First-principles data

Within PBEsol ΔSCF on r²SCAN+rVV10 geometries, a surface Ru atom (bonded to 6 Al and 4 Ru, and to N of the adsorbate; 0.1 Å above the adsorbate-free surface's top heavy atom; one of 2 alike) beside intact adsorbed benzotriazole on bare RuAl(110) surface (surface concentration Γ = 1.00 nm⁻²) (remark: its lab check passed, but had no case like this; its calibration, in a metal, may not carry over) is found to have a Ru 3d5/2 BE (vs. E_F, one-point calibration to experiment) of 278.86 eV.
A surface Ru atom (bonded to H, O and 9 Ru; 1.1 Å below the adsorbate-free surface's top heavy atom; one of 2 alike) beside reacted HI (split into I (on Ru) and H (on Ru)) on Ru(0001), with a quarter layer of O in hcp hollows (2×2) (coverage 0.99 per nm²) was studied in PBEsol ΔSCF on r²SCAN+rVV10 geometries (remark: its lab check passed, but had no case like this; other products may be lower), where its Ru 3d5/2 BE (vs. E_F, one-point calibration to experiment) equals 280.06 eV and its binding energy offset of the ruthenium 3d5/2 photoemission peak from the substrate's own peak equals 0.07 eV.